PBEsol at r²SCAN's lattice run on diamond cubic Si, interstitial O atom next to a substitutional Pt dopant (O_i–Pt_Si), Cs geometry, charge q = -1 finished: mean O–Si distance over 2 neighbors of the defect O atom in a 64-site cell with one k-point = 1.637 Å